First-principles data

At the r²SCAN level, the Li₂TeF₆(10-11) surface (space group P-31m, no. 162) (9.6 Å film) shows a γ_surf of 0.2 J/m^2.

According to HSE06, the BaMgF₄(010) surface (space group Cmc2₁, no. 36) (14.6 Å film) has a γ_surf of 0.3 J/m^2.

At the rVV10 level, the Mg₂Ag₃In(10-10) surface (space group P-3m1, no. 164) (16.2 Å film) (remark: doubtful: it includes the strain energy of another functional's geometry) shows a γ_surf of 1.0 J/m^2.

According to PBEsol, the Hf₂MnIn(110) surface (space group P4/mmm, no. 123) (4.4 Å film) has a γ_surf of 1.7 J/m^2.